DFT results

- zinc-blende GaSb in F-43m, #216, silicon substituting for antimony, charge state -1: r²SCAN (remark: such values missed their lab check, which had only other elements; one k-point can split like atoms by about 0.3 eV) initial-state Ga 2p core-level binding-energy shift relative to the perfect crystal, averaged over 4 atoms 2.4 Å from the defect center -0.45 eV, initial-state Sb 3d core-level binding-energy shift relative to the perfect crystal, averaged over 12 atoms 4.3 Å from the defect center -0.22 eV
- wurtzite GaN in P6<sub>3</sub>mc, #186, rhenium substituting for gallium, charge state 0: r²SCAN (remark: such values missed their lab check, which had only other elements) initial-state Ga 2p core-level binding-energy shift relative to the perfect crystal, averaged over 3 atoms 3.1 Å from the defect center -0.01 eV, initial-state Ga 2p core-level binding-energy shift relative to the perfect crystal, averaged over 6 atoms 3.2 Å from the defect center 0.01 eV, initial-state Ga 2p core-level binding-energy shift relative to the perfect crystal, averaged over 2 atoms 3.3 Å from the defect center -0.08 eV, Ga 2p XPS binding energy shift from the pristine host (initial-state approximation, one atom 5.0 Å away from the defect center) 0.14 eV
- β-Ga2O3 in C2/m, Ca on Ga's site next to In on Ga's site, charge -1, on the Ga site with 6 O at 1.94 to 2.07 Å: r²SCAN (remark: such values missed their lab check, which had only other elements) initial-state Ga 2p core-level binding-energy shift relative to the perfect crystal, averaged over 2 atoms 2.7 Å from the defect center -0.52 eV, initial-state ΔE<sub>B</sub>(Ga 2p), defective minus perfect crystal, for a single atom 4.1 Å from the defect centre (lower signed value of 2 site types there) -0.50 eV, initial-state Ga 2p core-level shift (CLS, binding-energy scale) from pristine bulk for one atom in the shell 4.1 Å from the defect center, higher in value of the shell's 2 site classes -0.32 eV